Formula  Case  Method  Remark  H binding energy (positive if bound) relative to interstitial H 1.8 Å into amorphous Si₃N₄, Fermi level at the VBM of GaN [eV]
N dangling bond plus added H (two Si back-bonds) near the Si₃N₄/GaN polar-face interfaces  2.7 Å into amorphous Si₃N₄ from interface 1 (Ga face, (0001), of GaN)  r2SCAN  one site in one model; the carrier is trapped on other atoms nearby; a lower structure may be missing; a form with H as a separate proton is probably lower; not checked against measurements  -0.45